{"formula": "aqueous [YF(H2O)7]²⁺", "case": "dodecahedral, singlet", "xc": "ωB97M-V/SMD//B3LYP-D4 with 12 explicit outer waters", "total IAO charge on the outer water molecules [e]": 0.49}
{"formula": "[Cu(CH₅N)(H₂O)₃]+ (solvent: water)", "case": "roughly seesaw, singlet, ligand bound by 1 amine N; ligand, in any protonation state: methylamine", "xc": "ωB97M-V/SMD//B3LYP-D4 with 12 explicit outer waters", "total IAO charge on the outer water molecules [e]": 0.23}
{"formula": "In(SO₄)₂(H₂O)₄⁻ (aq)", "case": "octahedral, singlet, ligand bound by 2 sulfuryl O; ligand, in any protonation state: sulfate", "xc": "ωB97M-V/SMD//B3LYP-D4 with 12 explicit outer waters", "total IAO charge on the outer water molecules [e]": -0.05}
{"formula": "aqueous [WOF4(OH)]⁻", "case": "octahedral, singlet", "xc": "ωB97M-V/SMD//B3LYP-D4 with 12 explicit outer waters", "total IAO charge on the outer water molecules [e]": -0.05}
{"formula": "aqueous-phase [Sn(C₅H₇O₂)(OH)₃(H₂O)]", "case": "octahedral, singlet, ligand bound by 2 carbonyl O; ligand, in any protonation state: acetylacetonate", "xc": "ωB97M-V/SMD//B3LYP-D4 with 12 explicit outer waters", "total IAO charge on the outer water molecules [e]": -0.04}
{"formula": "aqueous-phase [Si(C₄H₅O₆)(OH)₃]", "case": "tetrahedral, singlet, ligand bound by 1 alcohol O, protonated at alcohol O and carboxyl O ×2; ligand, in any protonation state: L-tartrate", "xc": "ωB97M-V/SMD//B3LYP-D4 with 12 explicit outer waters", "total IAO charge on the outer water molecules [e]": 0.31}
{"formula": "aqueous-phase [Bi(OH)₃(H₂O)]", "case": "seesaw geometry, singlet state", "xc": "ωB97M-V/SMD//B3LYP-D4 with 12 explicit outer waters", "total IAO charge on the outer water molecules [e]": -0.19}
{"formula": "[WO₂(C₄H₃O₆)(OH)(H₂O)]2- in aqueous media", "case": "octahedral, singlet, ligand bound by 1 alcohol O and 1 carboxyl O, protonated at alcohol O; ligand, in any protonation state: L-tartrate", "xc": "ωB97M-V/SMD//B3LYP-D4 with 12 explicit outer waters", "total IAO charge on the outer water molecules [e]": -0.45}
{"formula": "aqueous-phase [Sr(C₄H₄O₆)(H₂O)₆]", "case": "dodecahedral, singlet, ligand bound by 2 carboxyl O, protonated at alcohol O ×2; ligand, in any protonation state: L-tartrate", "xc": "ωB97M-V/SMD//B3LYP-D4 with 12 explicit outer waters", "total IAO charge on the outer water molecules [e]": 0.17}
{"formula": "[Ni(H₂NSO₃)(H₂O)₅]+ (solvent: water)", "case": "octahedral, triplet, ligand bound by 1 amide N; ligand, in any protonation state: sulfamate", "xc": "ωB97M-V/SMD//B3LYP-D4 with 12 explicit outer waters", "total IAO charge on the outer water molecules [e]": 0.43}
{"formula": "MoCl(OH)₃(H₂O)₂⁻ (aq)", "case": "octahedral coordination, spin quartet", "xc": "ωB97M-V/SMD//B3LYP-D4 with 12 explicit outer waters", "total IAO charge on the outer water molecules [e]": -0.39}
{"formula": "[In(C₅H₇O₂)(H₂O)₄]²⁺(aq)", "case": "octahedral, singlet, ligand bound by 2 carbonyl O; ligand, in any protonation state: acetylacetonate", "xc": "ωB97M-V/SMD//B3LYP-D4 with 12 explicit outer waters", "total IAO charge on the outer water molecules [e]": 0.59}
{"formula": "aqueous [MnF2(H2O)4]⁺", "case": "octahedral, quintet", "xc": "ωB97M-V/SMD//B3LYP-D4 with 12 explicit outer waters", "total IAO charge on the outer water molecules [e]": 0.52}
{"formula": "aqueous [In(C₃H₄N₂)(H₂O)₅]³⁺ ion", "case": "octahedral, singlet, ligand bound by 1 ring N, protonated at ring N; ligand, in any protonation state: imidazole", "xc": "ωB97M-V/SMD//B3LYP-D4 with 12 explicit outer waters", "total IAO charge on the outer water molecules [e]": 0.87}
{"formula": "AgI₂(H₂O)⁻ (aq)", "case": "trigonal planar, singlet", "xc": "ωB97M-V/SMD//B3LYP-D4 with 12 explicit outer waters", "total IAO charge on the outer water molecules [e]": -0.14}
{"formula": "aqueous-phase [Sr(OH)₂(H₂O)₅]", "case": "heptacoordinate PBP geometry, S = 0", "xc": "ωB97M-V/SMD//B3LYP-D4 with 12 explicit outer waters", "total IAO charge on the outer water molecules [e]": -0.09}
{"formula": "[TaOCl₂(OH)₃]2- in aqueous media", "case": "octahedral, S = 0", "xc": "ωB97M-V/SMD//B3LYP-D4 with 12 explicit outer waters", "total IAO charge on the outer water molecules [e]": -0.42}
{"formula": "aqueous-phase [Fe(CN)₃(H₂O)₃]", "case": "octahedral, doublet, ligand bound by 3 C; ligand, in any protonation state: cyanide", "xc": "ωB97M-V/SMD//B3LYP-D4 with 12 explicit outer waters", "total IAO charge on the outer water molecules [e]": 0.37}
{"formula": "[Cu(C₁₀H₁₂N₂O₈)]2- in aqueous media", "case": "octahedral, doublet, ligand bound by 2 amine N and 4 carboxyl O; ligand, in any protonation state: ethylenediaminetetraacetate", "xc": "ωB97M-V/SMD//B3LYP-D4 with 12 explicit outer waters", "total IAO charge on the outer water molecules [e]": -0.61}
{"formula": "aqueous [In(C₆H₅N₃)(H₂O)₅]³⁺ ion", "case": "octahedral, singlet, ligand bound by 1 ring N, protonated at ring N; ligand, in any protonation state: benzotriazole", "xc": "ωB97M-V/SMD//B3LYP-D4 with 12 explicit outer waters", "total IAO charge on the outer water molecules [e]": 0.83}
{"formula": "[Fe(CH₃N₅)(OH)₂(H₂O)₃]+ (solvent: water)", "case": "octahedral, sextet, ligand bound by 1 ring N, protonated at ring N; ligand, in any protonation state: 5-aminotetrazolate", "xc": "ωB97M-V/SMD//B3LYP-D4 with 12 explicit outer waters", "total IAO charge on the outer water molecules [e]": 0.22}
{"formula": "[Pd(C₂H₇NO)(H₂O)₂]²⁺(aq)", "case": "square planar, singlet, ligand bound by 1 alcohol OH and 1 amine N, protonated at coordinated alcohol O; ligand, in any protonation state: ethanolamine", "xc": "ωB97M-V/SMD//B3LYP-D4 with 12 explicit outer waters", "total IAO charge on the outer water molecules [e]": 0.49}
{"formula": "aqueous [IrCl(H2O)5]²⁺", "case": "octahedral, singlet", "xc": "ωB97M-V/SMD//B3LYP-D4 with 12 explicit outer waters", "total IAO charge on the outer water molecules [e]": 0.77}
{"formula": "aqueous [Cu(C2H3O2)2(H2O)3]", "case": "square pyramidal, doublet, ligand bound by 2 carboxyl O; ligand, in any protonation state: acetate", "xc": "ωB97M-V/SMD//B3LYP-D4 with 12 explicit outer waters", "total IAO charge on the outer water molecules [e]": 0.01}